Simulation summary

Li(NH3)B3H8 (Cc), holes by r²SCAN + SOC (remark: The holes are so heavy that they may hop rather than move in bands, which the calculation assumes) => Seebeck coefficient (1e+18 cm⁻³ doping, 300 K) 757 μV K⁻¹, Seebeck coefficient (1e+19 cm⁻³ doping, 300 K) 559 μV K⁻¹, Seebeck coefficient (1e+20 cm⁻³ doping, 300 K) 360 μV K⁻¹, Seebeck coefficient (1e+21 cm⁻³ doping, 300 K) 159 μV K⁻¹
monoclinic ZrTi₂Ni₂Pd₂As₄ (Pm, #6), electrons in the conduction band by HSE06 + SOC => Seebeck coefficient (1e+18 cm⁻³ doping, 300 K) -3 μV K⁻¹, Seebeck coefficient (1e+19 cm⁻³ doping, 300 K) -4 μV K⁻¹, Seebeck coefficient (1e+20 cm⁻³ doping, 300 K) -12 μV K⁻¹, Seebeck coefficient (1e+21 cm⁻³ doping, 300 K) -34 μV K⁻¹
HgCd2S3 (Cmc21), holes by HSE06 + SOC => Seebeck coefficient (1e+18 cm⁻³ doping, 300 K) 559 μV K⁻¹, Seebeck coefficient (1e+19 cm⁻³ doping, 300 K) 362 μV K⁻¹, Seebeck coefficient (1e+20 cm⁻³ doping, 300 K) 181 μV K⁻¹, Seebeck coefficient (1e+21 cm⁻³ doping, 300 K) 59 μV K⁻¹
monoclinic Ba₆BiP₃ (P2₁/m, #11), electrons in the conduction band by r²SCAN + SOC (remark: The undoped crystal's own electrons and holes change the coefficient by 10 μV/K or more up to 10¹⁸ per cm³ at 600 K and up to 10¹⁹ at 900 K, and the second set's often at heavier doping and lower temperature too. Those values, of which some even have their sign reversed, hang on the gap, and on giving electrons and holes the same relaxation time. r2SCAN usually makes a gap too narrow. HSE06 gives these bands a gap of 0.78 eV) => Seebeck coefficient (1e+18 cm⁻³ doping, 300 K) -458 μV K⁻¹, Seebeck coefficient (1e+19 cm⁻³ doping, 300 K) -271 μV K⁻¹, Seebeck coefficient (1e+20 cm⁻³ doping, 300 K) -146 μV K⁻¹, Seebeck coefficient (1e+21 cm⁻³ doping, 300 K) -52 μV K⁻¹
monoclinic Al₁₀Si₂O₁₉ (Pm, #6), valence-band holes by HSE06 + SOC (remark: The holes are so heavy that they may hop rather than move in bands, which the calculation assumes) => Seebeck coefficient (1e+18 cm⁻³ doping, 300 K) 774 μV K⁻¹, Seebeck coefficient (1e+19 cm⁻³ doping, 300 K) 576 μV K⁻¹, Seebeck coefficient (1e+20 cm⁻³ doping, 300 K) 377 μV K⁻¹, Seebeck coefficient (1e+21 cm⁻³ doping, 300 K) 169 μV K⁻¹
trigonal CaAs₂O₆ (P3̄1m, #162), electrons in the conduction band by r²SCAN + SOC => Seebeck coefficient (1e+18 cm⁻³ doping, 300 K) -401 μV K⁻¹, Seebeck coefficient (1e+19 cm⁻³ doping, 300 K) -210 μV K⁻¹, Seebeck coefficient (1e+20 cm⁻³ doping, 300 K) -68 μV K⁻¹
monoclinic SnH₅C₂PO₃ (Cc, #9), electrons in the conduction band by r²SCAN + SOC => Seebeck coefficient (1e+18 cm⁻³ doping, 300 K) -573 μV K⁻¹, Seebeck coefficient (1e+19 cm⁻³ doping, 300 K) -375 μV K⁻¹, Seebeck coefficient (1e+20 cm⁻³ doping, 300 K) -178 μV K⁻¹, Seebeck coefficient (1e+21 cm⁻³ doping, 300 K) -29 μV K⁻¹
half-Heusler VCoSn (F4̄3m, #216), valence-band holes by r²SCAN + SOC (remark: The undoped crystal's own electrons and holes change the coefficient by 10 μV/K or more up to 10¹⁸ per cm³ at 600 K and up to 10¹⁹ at 900 K, and the second set's often at heavier doping and lower temperature too. Those values hang on the gap, and on giving electrons and holes the same relaxation time) => Seebeck coefficient (1e+18 cm⁻³ doping, 300 K) 755 μV K⁻¹, Seebeck coefficient (1e+19 cm⁻³ doping, 300 K) 557 μV K⁻¹, Seebeck coefficient (1e+20 cm⁻³ doping, 300 K) 360 μV K⁻¹, Seebeck coefficient (1e+21 cm⁻³ doping, 300 K) 176 μV K⁻¹
hexagonal Ba₃Ir(CN)₃ (P6₃/m, #176), valence-band holes by r²SCAN + SOC (remark: The undoped crystal's own electrons and holes change the coefficient by 10 μV/K or more up to 10¹⁸ per cm³ at 600 K and up to 10¹⁹ at 900 K, and the second set's often at heavier doping and lower temperature too. Those values, of which some even have their sign reversed, hang on the gap, and on giving electrons and holes the same relaxation time. r2SCAN usually makes a gap too narrow. HSE06 gives these bands a gap of 1.15 eV) => Seebeck coefficient (1e+18 cm⁻³ doping, 300 K) 684 μV K⁻¹, Seebeck coefficient (1e+19 cm⁻³ doping, 300 K) 485 μV K⁻¹, Seebeck coefficient (1e+20 cm⁻³ doping, 300 K) 287 μV K⁻¹, Seebeck coefficient (1e+21 cm⁻³ doping, 300 K) 91 μV K⁻¹
Ca4V2O9 (P-3c1), electrons by r²SCAN + SOC (remark: The electrons are so heavy that they may hop rather than move in bands, which the calculation assumes) => Seebeck coefficient (1e+18 cm⁻³ doping, 300 K) -791 μV K⁻¹, Seebeck coefficient (1e+19 cm⁻³ doping, 300 K) -592 μV K⁻¹, Seebeck coefficient (1e+20 cm⁻³ doping, 300 K) -394 μV K⁻¹, Seebeck coefficient (1e+21 cm⁻³ doping, 300 K) -192 μV K⁻¹
rock-salt ErSb, electrons in the conduction band by HSE06 hybrid DFT => Seebeck coefficient (1e+18 cm⁻³ doping, 300 K) -5 μV K⁻¹, Seebeck coefficient (1e+19 cm⁻³ doping, 300 K) -5 μV K⁻¹, Seebeck coefficient (1e+20 cm⁻³ doping, 300 K) -5 μV K⁻¹, Seebeck coefficient (1e+21 cm⁻³ doping, 300 K) -8 μV K⁻¹
cubic Pt₃In₇ (Im3̄m, #229), electrons in the conduction band by r²SCAN + SOC (remark: The undoped crystal's own electrons and holes change the coefficient by 10 μV/K or more up to 10²¹ per cm³ at 300 K, up to 10²¹ at 600 K and up to 10²¹ at 900 K, and the second set's often at heavier doping and lower temperature too. Those values, of which some even have their sign reversed, hang on the overlap, and on giving electrons and holes the same relaxation time. HSE06 gives these bands no gap) => Seebeck coefficient (1e+18 cm⁻³ doping, 300 K) 0 μV K⁻¹, Seebeck coefficient (1e+19 cm⁻³ doping, 300 K) 0 μV K⁻¹, Seebeck coefficient (1e+20 cm⁻³ doping, 300 K) -1 μV K⁻¹, Seebeck coefficient (1e+21 cm⁻³ doping, 300 K) 1 μV K⁻¹
C40 CrSi₂ (P6₂22, #180), electrons in the conduction band by HSE06 + SOC => Seebeck coefficient (1e+18 cm⁻³ doping, 300 K) -624 μV K⁻¹, Seebeck coefficient (1e+19 cm⁻³ doping, 300 K) -426 μV K⁻¹, Seebeck coefficient (1e+20 cm⁻³ doping, 300 K) -234 μV K⁻¹, Seebeck coefficient (1e+21 cm⁻³ doping, 300 K) -84 μV K⁻¹
tetragonal Ag₅(PO₄)Se (P4/nmm, #129), electrons in the conduction band by HSE06 + SOC => Seebeck coefficient (1e+18 cm⁻³ doping, 300 K) -346 μV K⁻¹, Seebeck coefficient (1e+19 cm⁻³ doping, 300 K) -163 μV K⁻¹, Seebeck coefficient (1e+20 cm⁻³ doping, 300 K) -48 μV K⁻¹
triclinic CeHf₇O₁₆ (P1, #1), valence-band holes by r²SCAN + SOC => Seebeck coefficient (1e+18 cm⁻³ doping, 300 K) 629 μV K⁻¹, Seebeck coefficient (1e+19 cm⁻³ doping, 300 K) 432 μV K⁻¹, Seebeck coefficient (1e+20 cm⁻³ doping, 300 K) 242 μV K⁻¹, Seebeck coefficient (1e+21 cm⁻³ doping, 300 K) 103 μV K⁻¹
tetragonal CaAg₂SnS₄ (I4̄2m, #121), valence-band holes by HSE06 + SOC => Seebeck coefficient (1e+18 cm⁻³ doping, 300 K) 607 μV K⁻¹, Seebeck coefficient (1e+19 cm⁻³ doping, 300 K) 411 μV K⁻¹, Seebeck coefficient (1e+20 cm⁻³ doping, 300 K) 229 μV K⁻¹, Seebeck coefficient (1e+21 cm⁻³ doping, 300 K) 98 μV K⁻¹
monoclinic Na(C₂H₅O₂N)(NO₃) (Cc, #9), electrons in the conduction band by r²SCAN + SOC (remark: The electrons are so heavy that they may hop rather than move in bands, which the calculation assumes) => Seebeck coefficient (1e+18 cm⁻³ doping, 300 K) -697 μV K⁻¹, Seebeck coefficient (1e+19 cm⁻³ doping, 300 K) -498 μV K⁻¹, Seebeck coefficient (1e+20 cm⁻³ doping, 300 K) -301 μV K⁻¹, Seebeck coefficient (1e+21 cm⁻³ doping, 300 K) -112 μV K⁻¹
trigonal CaAl₁₂Si₄O₂₇ (P3̄, #147), valence-band holes by HSE06 + SOC (remark: The holes are so heavy that they may hop rather than move in bands, which the calculation assumes) => Seebeck coefficient (1e+18 cm⁻³ doping, 300 K) 790 μV K⁻¹, Seebeck coefficient (1e+19 cm⁻³ doping, 300 K) 591 μV K⁻¹, Seebeck coefficient (1e+20 cm⁻³ doping, 300 K) 393 μV K⁻¹, Seebeck coefficient (1e+21 cm⁻³ doping, 300 K) 195 μV K⁻¹
tetragonal Na₃AuO₂ (P4₂/mnm, #136), electrons in the conduction band by r²SCAN + SOC => Seebeck coefficient (1e+18 cm⁻³ doping, 300 K) -534 μV K⁻¹, Seebeck coefficient (1e+19 cm⁻³ doping, 300 K) -338 μV K⁻¹, Seebeck coefficient (1e+20 cm⁻³ doping, 300 K) -159 μV K⁻¹, Seebeck coefficient (1e+21 cm⁻³ doping, 300 K) -69 μV K⁻¹
triclinic Li₂W₂O₇ (P1̄, #2), electrons in the conduction band by HSE06 + SOC (remark: The electrons are so heavy that they may hop rather than move in bands, which the calculation assumes) => Seebeck coefficient (1e+18 cm⁻³ doping, 300 K) -692 μV K⁻¹, Seebeck coefficient (1e+19 cm⁻³ doping, 300 K) -494 μV K⁻¹, Seebeck coefficient (1e+20 cm⁻³ doping, 300 K) -298 μV K⁻¹, Seebeck coefficient (1e+21 cm⁻³ doping, 300 K) -119 μV K⁻¹
trigonal HgGeS (P3m1, #156), electrons in the conduction band by HSE06 + SOC => Seebeck coefficient (1e+18 cm⁻³ doping, 300 K) -425 μV K⁻¹, Seebeck coefficient (1e+19 cm⁻³ doping, 300 K) -232 μV K⁻¹, Seebeck coefficient (1e+20 cm⁻³ doping, 300 K) -79 μV K⁻¹
half-Heusler TiIrAs, electrons in the conduction band by r²SCAN + SOC (remark: The undoped crystal's own electrons and holes change the coefficient by 10 μV/K or more up to 10¹⁸ per cm³ at 900 K, and the second set's often at heavier doping and lower temperature too. Those values hang on the gap, and on giving electrons and holes the same relaxation time. r2SCAN usually makes a gap too narrow. HSE06 gives these bands a gap of 1.42 eV) => Seebeck coefficient (1e+18 cm⁻³ doping, 300 K) -474 μV K⁻¹, Seebeck coefficient (1e+19 cm⁻³ doping, 300 K) -297 μV K⁻¹, Seebeck coefficient (1e+20 cm⁻³ doping, 300 K) -166 μV K⁻¹, Seebeck coefficient (1e+21 cm⁻³ doping, 300 K) -100 μV K⁻¹
ilmenite-type ZnGeO3 (R-3), holes by HSE06 + SOC => Seebeck coefficient (1e+18 cm⁻³ doping, 300 K) 788 μV K⁻¹, Seebeck coefficient (1e+19 cm⁻³ doping, 300 K) 590 μV K⁻¹, Seebeck coefficient (1e+20 cm⁻³ doping, 300 K) 392 μV K⁻¹, Seebeck coefficient (1e+21 cm⁻³ doping, 300 K) 206 μV K⁻¹
monoclinic Ba₂CaSnTe₄ (P2/m, #10), electrons in the conduction band by r²SCAN + SOC => Seebeck coefficient (1e+18 cm⁻³ doping, 300 K) -494 μV K⁻¹, Seebeck coefficient (1e+19 cm⁻³ doping, 300 K) -300 μV K⁻¹, Seebeck coefficient (1e+20 cm⁻³ doping, 300 K) -128 μV K⁻¹, Seebeck coefficient (1e+21 cm⁻³ doping, 300 K) -37 μV K⁻¹